Calculated properties

Task: estimate the DFT (PBEsol) result for C at the N position in hafnium zirconium nitride HfZrN (Pmn2₁, no. 31) (on 1 of 8 sublattice sites).
Answer: near-Fermi-level density of states (DOS, window half-width ≈ 0.4 eV) 0.474 states/eV per atom

Q: What does DFT (PBEsol) give for the iridium platinum nickel silicide IrPtNi₂Si₄ (Pm, no. 6) (at a (100) biaxial strain of -1%, indices referred to the ordered structure's axes)?
A: The near-Fermi-level density of states (DOS, window half-width ≈ 0.4 eV) is 0.268 states/eV per atom.

Q: What does r2SCAN meta-GGA give for a neutral Hf self-interstitial in hafnium zirconium carbide Hf₄ZrC₅ (C2/m, no. 12) (simulation box of 30 atoms)?
A: The near-Fermi-level density of states (DOS, window half-width ≈ 0.4 eV) is 0.204 states/eV per atom.

Q: What does DFT (PBEsol) give for PtNiAl₃ intermetallic (P3m1, no. 156)?
A: The near-Fermi-level density of states (DOS, window half-width ≈ 0.4 eV) is 0.237 states/eV per atom.

Task: estimate the DFT (PBEsol) result for In₂NAs (R3m, no. 160) (at a (0001) biaxial strain of -2%, indices referred to the ordered structure's axes).
Answer: near-Fermi-level density of states (DOS, window half-width ≈ 0.4 eV) 0.212 states/eV per atom

Task: estimate the r2SCAN meta-GGA result for neutral In on the Ag site in φ-AgIn₂ (simulation box of 24 atoms).
Answer: near-Fermi-level density of states (DOS, window half-width ≈ 0.4 eV) 0.385 states/eV per atom

Q: What does vdW-DF-C09 give for alpha-TiBr₃?
A: The near-Fermi-level density of states (DOS, window half-width ≈ 0.4 eV) is 0.671 states/eV per atom, the spin polarization ratio near the Fermi energy is 92.46 % and the max. atomic spin moment ms is 0.963 μ_B.

Q: What does DFT (PBE) give for La₂Ni₈AlGa intermetallic (P-6m2, no. 187)?
A: The near-Fermi-level density of states (DOS, window half-width ≈ 0.4 eV) is 0.688 states/eV per atom.